Simulation summary

ScMgGa2 [P4/mmm], (001) surface, ending in half a plane of ScMg over 2 Ga by r²SCAN => surface energy σ 1.67 J m⁻²
AgF6O2SSb [P21/c], (010) facet, O (out of SO) termination above F, O, S (out of SO), 2 F, Ag (out of AgSb), Sb (out of AgSb), 2 F, O (out of SO), F, F, F, O, S (out of SO) and 2 F by r²SCAN => surface energy σ 0.19 J m⁻²
Fe7Sn8 [P2/m], (10-1) surface, ending in half a plane of Fe over Sn by r²SCAN => surface energy σ 0.86 J m⁻²
La3CuO2S3 [Pnma], (013) surface, ending in O over CuO by r²SCAN => surface energy σ 0.69 J m⁻²
Ba3IrMn2O9 [R-3m], (10-11) facet, a half-occupied layer of BaO termination above Ba by r²SCAN => surface energy σ 0.78 J m⁻²
O6RhSrY2 [P21/c], (11-1) facet, O termination above Y2O and O by r²SCAN => surface energy σ 0.98 J m⁻²
α-Ti [P63/mmc], (10-10) surface, ending in Ti over Ti by r²SCAN => surface energy σ 2.24 J m⁻²; vs measured: Ti (P63/mmc): mean surface energy 1.7 J/m²
Magnéli phase O15V8, (001) facet, O termination above V2O, O, O and O by r²SCAN => surface energy σ 1.10 J m⁻²
CaPdF4 [I4/mcm], (112) surface, ending in F over 2 F by r²SCAN => surface energy σ 0.77 J m⁻²
layered LiRhO2 [R-3m], (0001) surface, ending in half a plane of Li over O by r²SCAN => surface energy σ 0.92 J m⁻²
Cl2O7Sm2Ta2 [C2/m], (100) facet, Cl (out of OCl) termination above Sm, O (out of OCl) and O by r²SCAN => surface energy σ 0.80 J m⁻²
La3Mn4Sn4 [Immm], (100) surface, ending in La3Mn4Sn4 over La3Mn4Sn4 by r²SCAN => surface energy σ 1.18 J m⁻²
TbGa [Cmcm], (001) surface, ending in TbGa over TbGa by r²SCAN => surface energy σ 1.34 J m⁻²
L21 InPd2Zr, (111) facet, a half-occupied layer of In termination above Pd by r²SCAN => surface energy σ 1.56 J m⁻²
CaGeO3 wollastonite [P-1], (010) surface, ending in Ge over CaO by r²SCAN => surface energy σ 1.07 J m⁻²
As2Cr2Eu [I4/mmm], (101) facet, As termination above Cr by r²SCAN => surface energy σ 1.03 J m⁻²
AsPd2 [Cmc21], (010) facet, As termination above Pd and Pd by r²SCAN => surface energy σ 0.97 J m⁻²
GeHfV [P4/nmm], (100) facet, GeHfV termination above GeHfV by r²SCAN => surface energy σ 2.47 J m⁻²
B12BrCs3H12 [R-3m], (10-11) facet, a half-occupied layer of Cs2Br termination above H by r²SCAN => surface energy σ 0.26 J m⁻²
GeO8Y4 [Pnma], (010) facet, a half-occupied layer of O termination above a half-occupied layer of Y, a half-occupied layer of Y, a half-occupied layer of O and O by r²SCAN => surface energy σ 1.29 J m⁻²
As2K3S8Sm [C2/c], (010) facet, K2S2 (out of K3S2) termination above 2 As by r2SCAN+rVV10 => surface energy σ 0.33 J m⁻²
Bi2CaO4 [C2/c], (10-1) facet, O termination above O and Ca2Bi2 by r²SCAN => surface energy σ 0.28 J m⁻²
Ag4Ca [I4/m], (121) facet, Ag4Ca termination above Ag4Ca by r²SCAN => surface energy σ 0.78 J m⁻²
In3S5Tl [C2/m], (100) facet, TlS termination above In by r²SCAN => surface energy σ 0.37 J m⁻²